1. amorphous InGaZnO$_{4}$ cooled from the melt at 270 K/ps, O atom (bonded to 2 In, 1 Ga and 1 Zn; to 2 In and 1 Ga without the defect; 3.02 Å from the defect) at an O vacancy holding one H (charge -1; as H on metal; the missing O was bonded to 2 In and 1 Ga; nearest metals Zn at 1.5 Å, In at 1.9 Å, Zn at 2.1 Å, Zn at 2.6 Å and Ga at 3.0 Å): r2SCAN (remark: such values missed their lab check; a learned potential made the glass; metals trap two of the electrons, and in HSE06 such forms are almost never as stable as charge +1; includes a lasting rearrangement of the glass) ¹⁷O quadrupolar coupling constant C_Q -1.72 MHz, quadrupole asymmetry parameter η 0.72